Computed values

According to r2SCAN meta-GGA, Hf3Si2 (P4/mbm) has a N(E) within ~0.4 eV of E_F of 0.618 states/eV per atom.